Computed values

tetragonal ordered Sn0.5Si0.5O2 in #113, neutral tin monovacancy, 24-atom simulation cell by PBE → average displacement of first-nearest-neighbor atoms away from the defect site 0.074 angstrom, displacement d_max of the most displaced host atom 0.104 angstrom
rhombohedral PtCuAl4 in #166, gallium at the aluminum position (10-fold site), substitution level 1/16 by PBE → D(E) averaged from about 0.4 eV below to about 0.4 eV above EF 0.344 states/eV per atom
ScInN2 in C2/m by PBE → atomic volume 12 Å^3/atom
CsI3 in Pnma, (001) surface, 15.1 Å film by PBE+D3(BJ) → IP 6.0 eV
GaAlAsSb in R3m, (11-20) surface, 10.5 Å film by rSCAN → EA 4.3 eV
FePTe3, sheet by HSE06 → EA 4.6 eV
monoclinic InGa4Al3Sb6As2 in #6, neutral antimony monovacancy (site 4 of 6), 32-atom cell, chemical potentials of the pure elements by LDA (remark: doubtful: it includes the strain energy of another functional's geometry) → formation enthalpy 3.1 eV
hexagonal Li5Mg in #187 by PBEsol → unit-cell edge length a 3.078 angstrom, cell parameter along the c axis 15.08 angstrom, density ρ 0.792 g/cc, mean nearest-neighbour (NN) spacing 3.069 angstrom, min. internuclear distance 3.066 angstrom
MgCdS2 in P3m1, (11-20) surface, 4.0 Å film by LDA → γ_surf 0.5 J m-2
CoPt in R-3m, (11-20) surface, 9.3 Å film by rev-vdW-DF2 → D(E) averaged from about 0.2 eV below to about 0.2 eV above EF 1.232 states/eV per atom, spin polarisation near the Fermi level -61.82 %, maximum site-projected spin moment 1.971 μ_B
monoclinic Co2AgCu4 (100) in #12, film thickness 5.3 Å by r2SCAN → D(E) averaged from about 0.2 eV below to about 0.2 eV above EF 0.580 states/eV per atom, spin polarisation near the Fermi level -45.13 %, maximum site-projected spin moment 2.000 μ_B
tetragonal YAgIn (110) in #107, film thickness 4.9 Å by PBE → mean nearest-neighbour (NN) spacing 2.989 angstrom, slab thickness between the outermost nuclei 2.538 angstrom, min. internuclear distance 2.941 angstrom
orthorhombic Fe2Ni3 (001) in #71, film thickness 12.6 Å by PET-OMat-S (machine-learned potential) → γ_surf 2.5 J m-2
cubic HfCoSi (110) in #216, film thickness 4.1 Å by PBE → workfunction 3.5 eV
CdI2-type iron(II) bromide, two-dimensional crystal, 1-layer slab by rVV10 → D(E) averaged from about 0.2 eV below to about 0.2 eV above EF 0.986 states/eV per atom, spin polarisation near the Fermi level -100 %, maximum site-projected spin moment 3.469 μ_B
tetragonal IrMn (110) in #123, film thickness 9.2 Å by PBEsol (remark: doubtful) → workfunction 5.0 eV